ordered Sc0.75In0.25N (R-3m), (0001) in-plane biaxial strain of -1% / GGA-PBEsol / cell volume per atom: 11.4 Å³ per atom
CsCl-type GdCd (Pm-3m) / GGA-PBEsol / net magnetic moment μ: 3.79 μ_B/atom